DFT results

Calculations on ScSbO4 (I41md) with DD-r²SCANH with spin-orbit coupling yield a computed band gap of 4.06 eV.
With DFT-r2SCAN, we obtain for Li3Mg2ZnAs3 (I-4m2) a computed band gap of 1.64 eV.
With DFT-HSE06, we obtain for ordered Sr2AlTa0.375Nb0.625O6 (P4/mmm) a computed band gap of 4.62 eV.
With DFT-r2SCAN, we obtain for LiLuMg2Cd4Te8 (P3m1) a computed band gap of 1.09 eV.